DFT results

When Pb4CdS5 (space group I4/m) is calculated with PET-OMat-S (machine-learned potential), the formation energy is -0.5 eV/atom. When Ni4AgAl5 (space group P4/mmm) is calculated with HSE03, the computed band gap is 0.0 eV. When CoCu5Al (space group I4mm) is calculated with DFT (LDA), the density of states within about 0.2 eV of the Fermi level is 0.954 states/eV per atom and the largest spin moment on one atom is 0.000 μB. We ran DFT (r2SCAN) on Cd5STeSe3 (space group Cm) and found that its mean distance from Te to its 6 nearest neighbours is 2.991 Å and its mean distance from Se to its 6 nearest neighbours is 2.864 Å. We ran PET-OMAD-S (machine-learned potential) on LiIn2BiSe2 (space group I-4m2) and found that its shear modulus (Hill average) is 9.76 GPa, its Young's modulus (Hill average) is 26.60 GPa, its Poisson's ratio (Hill average) is 0.363, its longitudinal speed of sound in a polycrystal is 2.829 km/s, its transverse speed of sound in a polycrystal is 1.312 km/s and its elastic Debye temperature is 142.4 K. We ran hybrid DFT (HSE06) on RuPdGa2(110) (space group Fm-3m) (4.3 Å slab) and found that its work function is 4.6 eV. When a neutral Au vacancy (next to 1 Au, 1 In and 6 Sn) in AuCuInSn3 (space group P3m1) (36-atom cell, from the pure elements) is calculated with vdW-DF-C09 (remark: doubtful: it includes the strain energy of another functional's geometry), the formation energy is 0.5 eV. We ran PBEsol+U+SOC on a substitutional palladium impurity at the molybdenum site in alpha-MoO3 (space group Pnma) (25% Pd doping) and found that its computed gap between filled and empty levels is 0.000 eV.